compound & case & method & remark & result \\
\hline
bare (0001) face of ruthenium & reaction Hf(NEtMe)4 → C12H31HfN4* + H* (by C-H scission; Hf(NEtMe)4 = tetrakis(ethylmethylamido)hafnium) at a full inhibitor layer of acetic acid (bound by AcOH → C2H3O2* + ½ H2; 7.6 per nm²), 1.57 nm² cell, gas at 10 Pa & transition-state theory on optB88-vdW//r²SCAN+rVV10 & not checked against measurements; from a constrained structure, not a true saddle; the final products' energy is unknown; the inhibitors move aside, over an unknown barrier; with estimated vibrations & lg(r$_{net}$ / s⁻¹) per site, competing pathways excluded, T = 150 °C -42.6; lg(r$_{net}$ / s⁻¹) per site, competing pathways excluded, T = 250 °C -35.8; lg(r$_{net}$ / s⁻¹) per site, competing pathways excluded, T = 350 °C -31.1 \\
amorphous Al2O3 with 7.2 OH per nm² & reaction O-H* + Mo(PhEt)2 → O-Mo(PhEt)(PhEt·H)* (Mo(PhEt)2 = bis(ethylbenzene)molybdenum) at a full inhibitor layer of bis(dimethylamino)dimethylsilane (bound by SiMe2(NMe2)2 + H* → SiC4H12N* + C2H7N; 1.8 per nm²), less one molecule per cell,, 1.11 nm² cell, gas at 10 Pa & transition-state theory on rev-vdW-DF2//r²SCAN+rVV10 & not checked against measurements; an unconfirmed saddle; crowded by its periodic images; one patch of a glass that a learned potential made; the product can fall back, so it assumes a further step that takes 1 s; the slab has a lower form; with estimated vibrations & lg(r$_{net}$ / s⁻¹) per site, competing pathways excluded, T = 150 °C -16.6; lg(r$_{net}$ / s⁻¹) per site, competing pathways excluded, T = 250 °C -16.5; lg(r$_{net}$ / s⁻¹) per site, competing pathways excluded, T = 350 °C -16.5 \\
methylated amorphous SiO2 (a model of SiOCH), with 2.8 Si-CH3 and 1.4 OH per nm² & reaction O-H* + HfCp2Cl2 → O-Hf(C5H5)Cl2* + CpH (HfCp2Cl2 = dichlorobis(cyclopentadienyl)hafnium), 1.45 nm² cell, gas at 10 Pa & transition-state theory on rev-vdW-DF2//r²SCAN+rVV10 & this method missed its lab check on sticking probabilities; a lower path may exist; one patch of a glass that a learned potential made; the slab may have a lower form; with estimated vibrations & lg(r$_{net}$ / s⁻¹) per site, competing pathways excluded, T = 150 °C -7.4; lg(r$_{net}$ / s⁻¹) per site, competing pathways excluded, T = 250 °C -6.5; lg(r$_{net}$ / s⁻¹) per site, competing pathways excluded, T = 350 °C -5.9; lg(r$_{net}$ / s⁻¹) per site, competing pathways excluded, T = 450 °C -5.4 \\
amorphous Si$_3$N$_4$ with 4.3×10¹⁴ cm⁻² NH$_2$ and 4.3×10¹⁴ cm⁻² NH & reaction N-H* + MoCl5 → N-MoCl4* + HCl at a full inhibitor layer of octylphosphonic acid (bound by OctPO3H2 + NH2* → PC8H18O3* + NH3; 4.3 per nm²), 1.16 nm² cell, gas at 10 Pa & transition-state theory on HSE06-D3(BJ)//r²SCAN+rVV10 & not checked against measurements; from a constrained structure, not a true saddle; its edge-sharing tetrahedra may be unusually reactive; one patch of a glass that a learned potential made; other bonds change too; the final products' energy is unknown; the slab has a lower form; with estimated vibrations & lg(r$_{net}$ / s⁻¹) per site, competing pathways excluded, T = 250 °C -40.8; lg(r$_{net}$ / s⁻¹) per site, competing pathways excluded, T = 400 °C -32.1; lg(r$_{net}$ / s⁻¹) per site, competing pathways excluded, T = 550 °C -26.6 \\
bare Cu(111) & reaction Hf(OtBu)4 → C16H35HfO4* + H* (by C-H scission; Hf(OtBu)4 = tetrakis(tert-butoxo)hafnium) at a full inhibitor layer of acetylacetone (enol) (bound by Hacac → C5H7O2* + ½ H2; 2.7 per nm²), 1.48 nm² cell, gas at 10 Pa & transition-state theory on r²SCAN+rVV10 & not checked against measurements; assumes that the H is carried off; the inhibitors move aside, over an unknown barrier; with estimated vibrations & lg(r$_{net}$ / s⁻¹) per site, competing pathways excluded, T = 150 °C -12.1; lg(r$_{net}$ / s⁻¹) per site, competing pathways excluded, T = 250 °C -10.9; lg(r$_{net}$ / s⁻¹) per site, competing pathways excluded, T = 350 °C -10.0 \\
bare (110) face of molybdenum & reaction MoCl5 → MoCl5* (between the inhibitors) at a full inhibitor layer of 1-octanethiol (bound by OctSH → C8H17S* + ½ H2; 5.9 per nm²), less one molecule per cell,, 1.54 nm² cell, gas at 10 Pa & transition-state theory on optB88-vdW//r²SCAN+rVV10 & not checked against measurements; each molecule is taken to wait as the bound ion; from a constrained structure, not a true saddle; its electronic state is in doubt; the adsorbed precursor is ionized, so this holds only at about one per cell; the inhibitors move aside, over an unknown barrier; the reference layer relaxed to a lower form; the top may be a constrained point on the way into the layer; with estimated vibrations & lg(r$_{net}$ / s⁻¹) per site, competing pathways excluded, T = 250 °C 0.4; lg(r$_{net}$ / s⁻¹) per site, competing pathways excluded, T = 400 °C 0.3; lg(r$_{net}$ / s⁻¹) per site, competing pathways excluded, T = 550 °C 0.1 \\
bare W(110) & reaction MeSH → CH3S* + H* (by C-H scission; MeSH = methanethiol), 1.13 nm² cell, gas at 10 Pa & transition-state theory on rev-vdW-DF2//r²SCAN+rVV10 & this method missed its lab check on sticking probabilities; assumes that the H is carried off; with estimated vibrations & lg(r$_{net}$ / s⁻¹) per site, competing pathways excluded, T = 150 °C 4.5; lg(r$_{net}$ / s⁻¹) per site, competing pathways excluded, T = 250 °C 4.5; lg(r$_{net}$ / s⁻¹) per site, competing pathways excluded, T = 350 °C 4.5; lg(r$_{net}$ / s⁻¹) per site, competing pathways excluded, T = 450 °C 4.4 \\
TiN (100), bare & reaction SiMe2(tBu)(NMe2) → SiMe2(tBu)* + NMe2* (SiMe2(tBu)(NMe2) = (tert-butyl)(dimethylamino)dimethylsilane), 1.16 nm² cell, gas at 10 Pa & transition-state theory on r²SCAN+rVV10 & this method missed its lab check on sticking probabilities; the product can fall back, so it assumes a further step that takes 1 s & lg(r$_{net}$ / s⁻¹) per site, competing pathways excluded, T = 150 °C -9.2; lg(r$_{net}$ / s⁻¹) per site, competing pathways excluded, T = 250 °C -9.0; lg(r$_{net}$ / s⁻¹) per site, competing pathways excluded, T = 350 °C -9.9; lg(r$_{net}$ / s⁻¹) per site, competing pathways excluded, T = 450 °C -10.6 \\